| crystal | space group | functional | PDOS(EF) of calcium 3d orbitals per eV per atom of Ca | PDOS(EF) of rhodium 4d orbitals per eV per atom of Rh | PDOS(EF) of indium 5s orbitals per eV per atom of In | PDOS(EF) of indium 5p orbitals per eV per atom of In | PDOS(EF) of arsenic 4s orbitals per eV per atom of As | PDOS(EF) of arsenic 4p orbitals per eV per atom of As |
|---|---|---|---|---|---|---|---|---|
| Ca2Rh5InAs2 | P4/mbm | DFT (r2SCAN) | 0.089 | 0.35 | 0.033 | 0.21 | 0.063 | 0.19 |